Computed values

crystal & symmetry & system & method & computed bandgap [eV] \\
\hline
N$_3$VW$_2$ & No. 174 & - & LAK & 0.00 \\
hafnium molybdenum selenide HfMoSe5 & I4mm, #107 & at 2 GPa & WC & 0.00 \\